Computed values

- WMo4S4Se6, two-dimensional (2D) nanosheet: optB86b-vdW (remark: doubtful) E_vac − E_VBM 5.79 eV
- beta-molybdenum diboride (R-3m, No. 166), Pd substitutional on Mo, 25% Pd-doped: TM DOS near EF (about ±0.4 eV) 0.206 states/eV per atom
- Pd2TeSe6 (P-31m, No. 162), (0001) surface, 4.8 Å thick film: PBEsol+DMFT maximum dynamically screened moment of a d shell in the paramagnetic state 0.021 μ_B, largest instantaneous d-shell magnetic moment 0.974 μ_B
- Rb2NaLaF6 (I4/m, No. 87), (100) surface, 6.3 Å thick film: HSE E_vac − E_VBM 8.52 eV
- RhZn2Ga (P6_3/mmc, No. 194), (0001) surface, 7.9 Å thick film: LDA (remark: doubtful: it includes the strain energy of another functional's geometry) surface energy γ 1.25 J/m2
- PrCo2B2 (I4/mmm, No. 139), (101) surface, 13.2 Å thick film: GGA-PBEsol nearest-neighbor distance averaged over all atoms 2.125 Å, slab thickness between the outermost nuclei 11.99 Å, separation of the closest pair of atoms 1.883 Å
- CaNiSi3 (I4mm), neutral Ca vacancy, 25-atom cell: r2SCAN+rVV10 DOS near EF (about ±0.4 eV) 0.299 states/eV per atom
- VWCr2 (Fm-3m), (110) surface, 4.2 Å film: r²SCAN work function 4.66 eV
- ZnBr2 (zinc bromide) (I-42d, No. 122), Ga substitutional on Zn, 1 in every 10 substituted: r²SCAN substitution energy E_sub 1.60 eV
- SrIrZnSn (R3m), (11-20) surface, 8.8 Å film: GGA-PBEsol DOS near EF (about ±0.2 eV) 0.444 states/eV per atom
- TaNi6Ga (P-6m2, No. 187), neutral Ni vacancy defect (site 1 of 2), 24-atom supercell, referenced to the pure elements: SOGGA (remark: doubtful: it includes the strain energy of another functional's geometry) E_f 1.97 eV
- VRu2Ga (Fm-3m), Fe substituting for Ru, 1 in 16: LDA (remark: doubtful: it includes the strain energy of another functional's geometry) substitution energy E_sub 0.18 eV
- Mg2Nb2O7 (C2/m, No. 12), (010) surface, 13.1 Å thick film: rev-vdW-DF2 (remark: doubtful: it includes the strain energy of another functional's geometry) surface energy γ 0.81 J/m2
- Sc4Ti4SiGe3 (I4mm, No. 107): PET-OMAD-S (machine-learned potential) GH 54.23 GPa, Young's modulus E in the Hill approximation 135.8 GPa, ω_max(Γ) of the simulation cell 316.0 1/cm, mixing energy relative to ScTiSi and ScTiGe in the P4/nmm structure 0.594 meV/atom, νH 0.252, isotropic aggregate VP 5.852 km/s
- CsAlTe2 (I4/mcm, No. 140): vdW-DF3-opt2 me* 0.42 m_0
- Cs2AgBiI2Br4 (I4/mmm): r²SCAN me* 0.27 m_0
- Zr3Ni4Si2 (P-62m, No. 189), (10-10) surface, 21.8 Å thick film: vdW-DF3-opt1 calculated electronic band gap 0.00 eV
- La2FeAlO6 (I4/m, No. 87): GGA-PBEsol (remark: not the ground state) lowest optical phonon frequency at Γ (imaginary shown as negative) -72.20 1/cm
- ScSbSe2Te (P1, No. 1), As substitutional on Te (next to 2 Sb and 1 Sc), 1 in every 6 substituted: rVV10 substitution energy E_sub 0.85 eV
- Sr2Ir2Sn (C2/c, No. 15), (010) surface, 9.1 Å thick film: HSE (remark: doubtful: it includes the strain energy of another functional's geometry) surface energy γ 1.05 J/m2
- Rb2Si2Se5 (C2/c, No. 15), neutral Se vacancy defect (site 6 of 6), 36 atoms per supercell: HSE calculated largest energy gap near the Fermi level 3.392 eV, calculated HOMO-LUMO energy gap ΔEHL 3.392 eV
- 4H-tin disulfide, Pt substitutional on Sn, 1 in every 8 substituted: r2SCAN+rVV10 substitution energy E_sub 0.11 eV
- bridgmanite (MgSiO3) (Pnma), Co substituting for Mg, 1 in 8: r²SCAN cell spin magnetic moment 3 μ_B, largest on-site spin moment 2.578 μ_B
- TiPt4S4Se6 (P3m1, No. 156), neutral Ti interstitial, 45 atoms per supercell: r²SCAN DOS near EF (about ±0.4 eV) 0.332 states/eV per atom
- B11 TiAg (P4/nmm, No. 129), Sn substitutional on Ag, 1 in every 16 substituted: PET-MAD-S 1.6 (machine-learned potential) substitution energy E_sub -0.20 eV
- Ta2PdS6 (C2/m): r2SCAN+D3(BJ) bulk modulus B 49 GPa
- YCu7O12 (Im-3, No. 204), neutral Cu vacancy defect (6-fold site), 40-atom supercell, referenced to the pure elements: HSE (remark: doubtful: it includes the strain energy of another functional's geometry) E_f 3.20 eV
- Sr2Fe3O3S2 (Pbam), Cl substituting for S, 1 in 8: r²SCAN DOS near EF (about ±0.4 eV) 0.207 states/eV per atom, spin polarization near EF -86.91 %, cell spin magnetic moment 47 μ_B, largest on-site spin moment 3.464 μ_B
- In3PAs2 (P63mc), neutral F interstitial, 36-atom cell, from the pure elements: TPSS (remark: doubtful: it includes the strain energy of another functional's geometry) E_f -2.18 eV
- InGa2AsSb2 (P3m1, No. 156): r²SCAN DOS near EF (about ±0.4 eV) 0.064 states/eV per atom
- Ta2V2C3 (C2/m), (001) surface, 5.0 Å film: GGA-PBEsol surface energy γ 2.58 J/m2
- MgTe2 (magnesium ditelluride) (Pnnm, No. 58), (010) surface, 7.0 Å thick film: HSE nearest-neighbor distance averaged over all atoms 2.784 Å, slab thickness between the outermost nuclei 5.276 Å, separation of the closest pair of atoms 2.747 Å